A neutral Co-site vacancy in cubic Laves phase Co2Yb (24-atom supercell, Co-rich conditions) was studied in PBEsol (remark: doubtful), where its defect formation energy equals 1.8 eV.
Within r2SCAN, ordered PdNiAs0.5P0.5 [P4mm] is found to have a volume of 13 Å³ per atom.
Within r2SCAN+rVV10, WNbTe4 [P-3m1] (remark: doubtful: a reported test of magnetic order or of stability may not show what is said of it) is found to have a density of states within about 0.4 eV of the Fermi level of 0.448 states/eV per atom.
Within PBEsol, SnZnBeGeP4 [I-4] is found to have a transverse speed of sound in a polycrystal of 3.489 km/s and an elastic Debye temperature of 426.3 K.
A neutral O vacancy in La2OS2 [Ibam] (30-atom cell, from the pure elements) was studied in PBEsol (remark: doubtful: the cell isn't fully relaxed), where its defect formation energy equals 4.9 eV.
Within PBEsol, P substituting for B (site 1 of 4) in Fe5NiB6 [Amm2] (1 in 18) is found to have a density of states within about 0.4 eV of the Fermi level of 0.677 states/eV per atom, a spin polarisation near the Fermi level of -25.75 %, a net spin moment of the cell of 8.96 μB and a largest spin moment on one atom of 0.757 μB.
GaYF6 [Fm-3m] was studied in PBEsol, where its energy of formation equals -3.4 eV per atom.
Within r2SCAN, RuSrO3 [Imma] is found to have an energy of formation of -2.1 eV per atom.
ordered Hf0.25Ti1.75N [Imm2] was studied in HISS, where its density of states within about 0.4 eV of the Fermi level equals 0.339 states/eV per atom.
Within r2SCAN, a neutral Zn-on-Sn antisite defect in SnZnSiO5 [Amm2] (48-atom simulation cell, with respect to the elemental phases) (remark: doubtful: it includes the strain energy of another functional's geometry) is found to have a defect formation energy of 2.7 eV.
Within LDA, a substitutional Te impurity at the S site in YLaPS [R3m] (sublattice concentration 1/7) is found to have a density of states within about 0.4 eV of the Fermi level of 0.373 states/eV per atom.
Within LDA, a neutral Te-site vacancy in AuTeH [P-1] (36 atoms/cell) is found to have a density of states within about 0.4 eV of the Fermi level of 0.154 states/eV per atom.
The (100) surface of BeCd3Te4 [I-42m] (9.4 Å film) was studied in HSE06, where its computed band gap equals 1.3 eV.
Within r2SCAN, Sn2AuPd8 [C2/m] is found to have a volume of 16 Å³ per atom.
Within rMS-RPBEl, Ru4Ir5 [I4/mmm] (remark: doubtful: it includes the strain energy of another functional's geometry) is found to have an energy of formation of 0.0 eV per atom.
a Ru3Sc3BP2(10-10) slab [P-62m] (16.9 Å thick film) was studied in SevenNet-0 (machine-learned potential), where its surface energy equals 1.6 J/m².
Within HSE06, a V2Nb2CN3(11-20) slab [P3m1] (4.3 Å thick film) (remark: doubtful: the cells may be in different spin or electronic states, so their differences needn't come from the stated change) is found to have a work function of 3.9 eV.
Within WC, LaY5As5P [Cm] (remark: doubtful: it includes the strain energy of another functional's geometry) is found to have an energy of formation of -1.6 eV per atom.
Within PET-OMAD-S (machine-learned potential), a neutral Y-site vacancy in Zn2Ru2YC [P4/mmm] (24-atom simulation cell, with respect to the elemental phases) is found to have a defect formation energy of 4.0 eV.
Within PBEsol, a neutral Ga-on-Ir antisite defect (site 1 of 3) in Ga3CuIr4La2 [P-4m2] (30 atoms/cell) is found to have a density of states within about 0.4 eV of the Fermi level of 0.490 states/eV per atom.
Sn2Pt3Pd5Zr8Ge2Si4 [Cm] was studied in HSE06, where its mean distance from Pt to its 8 nearest neighbours equals 2.668 Å and its mean distance from Pd to its 8 nearest neighbours equals 2.664 Å.
A substitutional Zr impurity at the Gd site in pyrochlore Ti2Gd2O7 (sublattice concentration 1/8) was studied in PBEsol, where its net spin moment of the cell equals 48 μB and its largest spin moment on one atom equals 6.815 μB.
Within PET-MAD-S 1.6 (machine-learned potential), IrBiSe [P21/c] is found to have an energy of formation of -0.3 eV per atom.
The (11-20) surface of Ba2Zn2SiSn [P-6m2] (4.5 Å film) was studied in HSE06 (remark: doubtful: it includes the strain energy of another functional's geometry), where its surface energy equals 0.6 J/m².